According to r2SCAN+U shifted to the HSE06 gap, FeGeMoO6 in P42nm has a calculated onset above band gap of 0.19 eV, an onset of direct absorption at 10 per μm of 2.81 eV, a direct absorption at 589 nm of 0.00 per μm and an efficiency of an ideal solar cell 0.5 μm thick by direct absorption of 13.5 %.